Computed values

compound	space group	method	result	experiment
CaC2-type BaO<sub>2</sub>	-	DFT (PBE)	mass density 5.52 g cm⁻³; E<sub>hull</sub> (compound itself excluded from the hull) -153 meV/atom; cohesive energy E<sub>c</sub> 4.59 eV/atom	density = 5.43 g/cm³ (tetragonal)
TcVKO<sub>5</sub>	C2/c	r2SCAN+U	mass density 4.07 g cm⁻³; E<sub>hull</sub> (compound itself excluded from the hull) 14 meV/atom	-
PdFeKF<sub>6</sub>	Pmma	r2SCAN+U	mass density 3.86 g cm⁻³; E<sub>hull</sub> (compound itself excluded from the hull) 32 meV/atom	-
Ni2MnGa	I4/mmm	DFT (PBE)	mass density 8.26 g cm⁻³; E<sub>hull</sub> (compound itself excluded from the hull) 0 meV/atom; cohesive energy E<sub>c</sub> 4.29 eV/atom; total density of states (TDOS) at E<sub>F</sub> 0.44 per eV per atom	Ni2MnGa (L2_1, Fm-3m): density = 8.14 g/cm³ (powder, X-ray density from cell with a = 5.823 A, X-ray diffraction)
B<sub>4</sub>H<sub>4</sub>S<sub>6</sub>	P1	r2SCAN+D4	mass density 1.61 g cm⁻³	-
AgBiTe2	P3m1	rev-vdW-DF2	mass density 7.21 g cm⁻³; E<sub>hull</sub> (compound itself excluded from the hull) 30 meV/atom	AgBiTe2 (phase not stated): density = 8.14 g/cm³ (X-ray density)
CoP<sub>2</sub>O<sub>7</sub>	P2<sub>1</sub>	r2SCAN+U	mass density 3.36 g cm⁻³; E<sub>hull</sub> (compound itself excluded from the hull) 127 meV/atom	-
GaLiS<sub>2</sub>	I-42d	DFT (PBEsol)	mass density 2.97 g cm⁻³	GaLiS2 (Pna21): density = 2.94 g/cm³ (calculated X-ray density)
K3La(AsO4)2	P21	r2SCAN meta-GGA	mass density 3.98 g cm⁻³; E<sub>hull</sub> (compound itself excluded from the hull) -38 meV/atom; cohesive energy E<sub>c</sub> 4.73 eV/atom	-
FeK<sub>2</sub>GeTe<sub>4</sub>	C2	r2SCAN meta-GGA	mass density 4.07 g cm⁻³; cohesive energy E<sub>c</sub> 2.99 eV/atom	-
Li<sub>5</sub>NS	P6<sub>3</sub>/mmc	r2SCAN+rVV10	mass density 1.71 g cm⁻³; E<sub>hull</sub> (compound itself excluded from the hull) 91 meV/atom; cohesive energy E<sub>c</sub> 3.10 eV/atom	-
CoO	P-3m1	r2SCAN+U	mass density 6.28 g cm⁻³; E<sub>hull</sub> (compound itself excluded from the hull) 54 meV/atom; total density of states (TDOS) at E<sub>F</sub> 0.11 per eV per atom	CoO (Fm-3m): density = 6.44 g/cm³ (single crystal, 298 K)
RbEuGdF6	P-3	DFT (PBE)	mass density 5.46 g cm⁻³; E<sub>hull</sub> (compound itself excluded from the hull) 53 meV/atom; cohesive energy E<sub>c</sub> 5.11 eV/atom	-
BeTiP	P6<sub>3</sub>/mmc	r2SCAN meta-GGA	mass density 4.07 g cm⁻³; cohesive energy E<sub>c</sub> 4.67 eV/atom; total density of states (TDOS) at E<sub>F</sub> 0.46 per eV per atom	-
InRbSe<sub>2</sub>	I-42d	r2SCAN+rVV10	mass density 4.51 g cm⁻³; cohesive energy E<sub>c</sub> 3.29 eV/atom	-
Zr<sub>4</sub>GeSb<sub>7</sub>	Pm	r2SCAN meta-GGA	mass density 7.59 g cm⁻³; E<sub>hull</sub> (compound itself excluded from the hull) -2 meV/atom; cohesive energy E<sub>c</sub> 4.35 eV/atom; total density of states (TDOS) at E<sub>F</sub> 0.26 per eV per atom	-
VBaF<sub>4</sub>	Cmc2<sub>1</sub>	r2SCAN+U	mass density 4.72 g cm⁻³; E<sub>hull</sub> (compound itself excluded from the hull) -9 meV/atom	-
Sc6Rh16Si7	Fm-3m	r2SCAN meta-GGA	mass density 8.25 g cm⁻³; E<sub>hull</sub> (compound itself excluded from the hull) 28 meV/atom; cohesive energy E<sub>c</sub> 5.98 eV/atom; total density of states (TDOS) at E<sub>F</sub> 0.60 per eV per atom	-
Re<sub>2</sub>NiSr<sub>4</sub>O<sub>12</sub>	R-3m	r2SCAN+U	mass density 6.85 g cm⁻³; E<sub>hull</sub> (compound itself excluded from the hull) -5 meV/atom	-
SmZnSi	P63/mmc	r2SCAN meta-GGA	mass density 6.59 g cm⁻³; E<sub>hull</sub> (compound itself excluded from the hull) -61 meV/atom; total density of states (TDOS) at E<sub>F</sub> 0.49 per eV per atom	-
BaSnAs<sub>2</sub>O<sub>8</sub>	P321	r2SCAN meta-GGA	mass density 4.83 g cm⁻³; E<sub>hull</sub> (compound itself excluded from the hull) 45 meV/atom	-
UEuCa<sub>2</sub>N<sub>4</sub>	I4/mmm	r2SCAN meta-GGA	mass density 7.20 g cm⁻³; cohesive energy E<sub>c</sub> 5.32 eV/atom; total density of states (TDOS) at E<sub>F</sub> 0.53 per eV per atom	-
LaMn2CAs	Cmcm	r2SCAN meta-GGA	mass density 6.51 g cm⁻³; E<sub>hull</sub> (compound itself excluded from the hull) 191 meV/atom; cohesive energy E<sub>c</sub> 4.77 eV/atom; total density of states (TDOS) at E<sub>F</sub> 0.03 per eV per atom	-
double perovskite MoMgSr<sub>2</sub>O<sub>6</sub>	I4/m	r2SCAN meta-GGA	mass density 5.29 g cm⁻³; E<sub>hull</sub> (compound itself excluded from the hull) -45 meV/atom; cohesive energy E<sub>c</sub> 5.70 eV/atom	-